DFT results

- As2TaNb3Ge4Sb2 (space group I4mm): SevenNet-l3i5 (machine-learned potential) formation enthalpy -0.35 eV per atom
- AuCuCo2As2 (space group No. 115): PET-OMat-S (machine-learned potential) formation enthalpy 0.15 eV per atom
- β1-Ni3Si: DFT (r2SCAN) (remark: doubtful: it includes the strain energy of another functional's geometry) formation enthalpy -0.43 eV per atom [experimental value: formation enthalpy -149 kJ/mol (298 K)]
- gamma-Y2Si2O7: DFT (PBEsol) formation enthalpy -3.34 eV per atom